DFT results

Calculations on O/Co(1 ML)/Pd(111) with PET-MAD (a learned potential) yield a O adsorption energy at 1/4 ML of -5.05 eV, a O adsorption energy from 1/4 to 1/2 ML of -4.58 eV, a O adsorption energy from 1/2 to 1 ML of -4.18 eV and a upright O vibration at 1/4 ML of 390 cm⁻¹.
Calculations on O/Re/Ir/Re(0001) at +8% strain with PET-MAD (a learned potential) yield a O adsorption energy at 1/4 ML of -5.50 eV, a O adsorption energy from 1/4 to 1/2 ML of -5.10 eV, a O adsorption energy from 1/2 to 1 ML of -3.30 eV and a upright O vibration at 1/4 ML of 396 cm⁻¹.
With r2SCAN (our DFT code, free layers: 2, k points: 12, layers: 4), we obtain for oxygen on Ag(111) at +6.5% strain a O adsorption energy at 1/4 ML of -0.865 eV and a change in work function at 1/4 ML of 1 eV.
With BEEF-vdW (Quantum ESPRESSO), we obtain for O/Cu(1 ML)/Ru(0001) a O adsorption energy at 1/4 ML of -1.70 eV, a O adsorption energy from 1/4 to 1/2 ML of -0.629 eV and a change in work function at 1/4 ML of 1.06 eV.
With PET-MAD (a learned potential), we obtain for O/Mg(1 ML)/Ti(0001) a O adsorption energy at 1/4 ML of -5.03 eV, a O adsorption energy from 1/4 to 1/2 ML of -5.02 eV, a O adsorption energy from 1/2 to 1 ML of -4.07 eV and a upright O vibration at 1/4 ML of 390 cm⁻¹.
With PET-MAD (a learned potential), we obtain for oxygen on a monolayer of Ir on Os on Ir(111) a O adsorption energy at 1/4 ML of -2.56 eV, a O adsorption energy from 1/4 to 1/2 ML of -2.06 eV, a O adsorption energy from 1/2 to 1 ML of -0.505 eV and a upright O vibration at 1/4 ML of 484 cm⁻¹.
With the mean of r2SCAN and BEEF-vdW, we obtain for oxygen on a monolayer of Pt on Ir on Pt(111) at -2.2% strain a O adsorption energy at 1/4 ML of -0.81 eV, a O adsorption energy from 1/4 to 1/2 ML of -0.251 eV, a O adsorption energy from 1/2 to 1 ML of 0.737 eV, a change in work function at 1/4 ML of 0.37 eV and an energy of swapping the top two layers under oxygen of -0.24 eV/atom.
Calculations on O-covered Rh(111) with r2SCAN (our DFT code) yield a O adsorption energy at 1/4 ML of -1.96 eV, a O adsorption energy from 1/4 to 1/2 ML of -1.56 eV, a O adsorption energy from 1/2 to 1 ML of -0.744 eV, a change in work function at 1/4 ML of 0.70 eV and a upright O vibration at 1/4 ML of 483 cm⁻¹.